Calculated properties

1. Ta2W9Mo (space group P-3m1, no. 164): EAM (force field) VRH shear modulus G 136.8 GPa, E_Hill 353.8 GPa, single-crystal elastic constant C11 469.4 GPa, single-crystal elastic constant C12 194.4 GPa, single-crystal elastic constant C13 189.3 GPa, single-crystal elastic constant C33 475.1 GPa